Simulation summary

Task: estimate the MACE-MPA-0 (machine-learned potential) result for a NiAs-type nickel bismuthide(11$\bar{2}$0) slab in P6$_{3}$/mmc, No. 194 (8.2 Å film).
Answer: E$_{surf}$ 0.80 J/m²

Q: What does PBE give for an ordered Hf$_{0.5}$Ti$_{0.5}$Si(010) slab in P2$_{1}$/m, No. 11 (7.4 Å film)?
A: The E$_{surf}$ is 1.85 J/m².

Q: What does MACE-MPA-0 (machine-learned potential) give for a EuGe2-type calcium disilicide(11$\bar{2}$0) slab in P$\bar{3}$m1, No. 164 (9.7 Å film)?
A: The E$_{surf}$ is 0.80 J/m².

Q: What does PET-OMat-S (machine-learned potential) give for the (11-20) surface of NaCrSe2 in R-3m (7.4 Å film)?
A: The E$_{surf}$ is 0.59 J/m².

Q: What does PBEsol give for a palladium ditelluride(001) slab in Pa$\bar{3}$, No. 205 (13.1 Å film)?
A: The E$_{surf}$ is 0.39 J/m².

Task: estimate the PET-OMat-S (machine-learned potential) result for a ReMo$_{2}$(001) slab in Fmmm, No. 69 (13.2 Å film).
Answer: E$_{surf}$ 2.81 J/m²

Q: What does r2SCAN give for a zincblende gallium phosphide(110) slab in F$\bar{4}$3m, No. 216 (5.8 Å film) (remark: doubtful: it includes the strain energy of another functional's geometry)?
A: The E$_{surf}$ is 0.96 J/m².
In the lab, it shows a surface energy of 1.9 J/m² (zinc-blende, (110) face).

Q: What does PBEsol give for the (001) surface of Nb in Im-3m (11.4 Å film)?
A: The E$_{surf}$ is 2.67 J/m².
Measurements on Nb (Im-3m) find a mean surface energy of 2.1 J/m² (high temperature, printed temperature unit doubtful).

Q: What does PBEsol give for an ordered Ga$_{0.5}$Al$_{0.5}$As(010) slab in Pmc2$_{1}$, No. 26 (20.8 Å film)?
A: The E$_{surf}$ is 0.71 J/m².

Task: estimate the PBEsol result for a GeSc$_{2}$SeTe$_{3}$(010) slab in Imm2, No. 44 (8.8 Å film) (remark: doubtful: it includes the strain energy of another functional's geometry).
Answer: E$_{surf}$ 0.42 J/m²

Task: estimate the PBE result for a C54 titanium disilicide(001) slab (10.6 Å film) (remark: doubtful: it includes the strain energy of another functional's geometry).
Answer: E$_{surf}$ 1.87 J/m²

Q: What does r2SCAN give for an ordered In$_{0.5}$Al$_{0.5}$P$_{0.5}$Sb$_{0.5}$(11$\bar{2}$0) slab in R3m, No. 160 (4.3 Å film)?
A: The E$_{surf}$ is 0.53 J/m².

Task: estimate the PBE+D3(BJ) result for a hexagonal GaInO$_{3}$(10$\bar{1}$0) slab (8.6 Å film) (remark: doubtful: it includes the strain energy of another functional's geometry).
Answer: E$_{surf}$ 1.20 J/m²

Task: estimate the r²SCAN+D3(BJ) result for a Sn$_{3}$PbO$_{8}$(010) slab in Cmmm, No. 65 (10.3 Å film) (remark: doubtful: it includes the strain energy of another functional's geometry).
Answer: E$_{surf}$ 1.38 J/m²

Task: estimate the LDA result for the (11-20) surface of MgPbSSe in R3m (4.0 Å film) (remark: doubtful: it includes the strain energy of another functional's geometry).
Answer: E$_{surf}$ 0.41 J/m²

Task: estimate the r2SCAN result for a tantalum nitride(11$\bar{2}$0) slab in P$\bar{6}$m2, No. 187 (8.7 Å film) (remark: doubtful: it includes the strain energy of another functional's geometry).
Answer: E$_{surf}$ 3.50 J/m²

Q: What does MACE-MPA-0 (machine-learned potential) give for a manganese antimonide(10$\bar{1}$0) slab in P6$_{3}$/mmc, No. 194 (10.3 Å film)?
A: The E$_{surf}$ is 0.69 J/m².

Q: What does PET-OMat-S (machine-learned potential) give for a ZrSiC$_{2}$(11$\bar{2}$0) slab in P6$_{3}$mc, No. 186 (8.2 Å film) (remark: doubtful: the cells may differ in a second way, such as a distortion that only some of them made, so their differences needn't come from the stated change)?
A: The E$_{surf}$ is 0.90 J/m².

Task: estimate the PET-OMat-S (machine-learned potential) result for a WVN$_{2}$(100) slab in Imm2, No. 44 (5.6 Å film).
Answer: E$_{surf}$ 2.53 J/m²

Task: estimate the MACE-MPA-0 (machine-learned potential) result for a Hf$_{3}$C$_{2}$N(001) slab in I4/mmm, No. 139 (13.7 Å film).
Answer: E$_{surf}$ 1.98 J/m²

Task: estimate the SevenNet-0 (machine-learned potential) result for an ordered Ga$_{0.25}$Al$_{0.75}$P$_{0.25}$As$_{0.75}$(010) slab in Cm, No. 8 (4.0 Å film).
Answer: E$_{surf}$ 0.50 J/m²

Q: What does Buckingham (force field) give for a titanium dioxide(10$\bar{1}$1) slab in P3$_{2}$21, No. 154 (7.8 Å film)?
A: The E$_{surf}$ is 0.36 J/m².
As measured, TiO2 (rutile, P42/mnm) has a mean surface energy of 2.2 J/m² (anhydrous surface).

Task: estimate the TPSS result for a trigonal tellurium(10$\bar{1}$1) slab (14.8 Å film) (remark: doubtful: it includes the strain energy of another functional's geometry).
Answer: E$_{surf}$ 0.46 J/m²

Task: estimate the PBE result for a SnPbS$_{2}$(100) slab in C2/m, No. 12 (14.4 Å film).
Answer: E$_{surf}$ 0.40 J/m²